DFT results

With r²SCAN, we obtain for an In2Te(010) slab (space group No. 63) (19.4 Å thick film) (remark: doubtful) a work function of 4.48 eV.
With LDA, we obtain for a GaCuZr(010) slab (space group No. 62) (6.2 Å thick film) a work function of 4.62 eV.
With PBEsol, we obtain for an AgMo3(010) slab (space group No. 65) (8.7 Å thick film) a work function of 4.63 eV.
With r²SCAN, we obtain for a Zn6Nb2Ti(10-10) slab (space group No. 191) (6.3 Å thick film) a work function of 4.92 eV.